1. Ba2Rh (space group P-3m1), neutral Ba vacancy (site 1 of 3), 36-atom cell: HSE06 N(E) within ~0.4 eV of E_F 0.558 states/eV per atom
2. orthorhombic Ta6Cu3Pd (space group Amm2): PBEsol (remark: doubtful: it relaxed to a cell whose proportions differ from the given one's by over 8%) N(E) within ~0.4 eV of E_F 0.614 states/eV per atom, mixing energy relative to Ta3Pd2 and Ta3Cu2 in the I4/mmm structure -14.54 meV per atom